First-principles data

Nb10Ge6S (P-31m) | r2SCAN | absorption of a small sphere in water (400 to 700 nm): 14 μm²/μm³ | absorption of a small sphere in water (700 to 1350 nm): 4.1 μm²/μm³
AgSb4Se7 (P-3m1) | r2SCAN+rVV10 | absorption of a small sphere in water (400 to 700 nm): 6.8 μm²/μm³ | absorption of a small sphere in water (700 to 1350 nm): 2.3 μm²/μm³
Mg2RuGa3 (P63/mmc) | r2SCAN | absorption of a small sphere in water (400 to 700 nm): 13 μm²/μm³ | absorption of a small sphere in water (700 to 1350 nm): 4.8 μm²/μm³
Sc2CuSb4 (P-4m2) | r2SCAN | absorption of a small sphere in water (400 to 700 nm): 14 μm²/μm³ | absorption of a small sphere in water (700 to 1350 nm): 5.4 μm²/μm³
ordered W0.25Mo0.75B (Amm2) | r2SCAN | absorption of a small sphere in water (400 to 700 nm): 16 μm²/μm³ | absorption of a small sphere in water (700 to 1350 nm): 3.6 μm²/μm³
TiIr6Ga5 (Immm) | r2SCAN | absorption of a small sphere in water (400 to 700 nm): 12 μm²/μm³ | absorption of a small sphere in water (700 to 1350 nm): 4.4 μm²/μm³
YPt6Zn (P4/mmm) | r2SCAN | absorption of a small sphere in water (400 to 700 nm): 11 μm²/μm³ | absorption of a small sphere in water (700 to 1350 nm): 4.5 μm²/μm³
Ca2Pd5Ga4 (Fmmm) | r2SCAN | absorption of a small sphere in water (400 to 700 nm): 24 μm²/μm³ | absorption of a small sphere in water (700 to 1350 nm): 4.8 μm²/μm³